DFT results

CdS (space group R3m), (11-20) surface, 6.2 Å film by HSEsol => calculated E_gap 2.78 eV [measured: bulk CdS (wurtzite, zincblende): band gap 2.42 eV (300 K, direct)]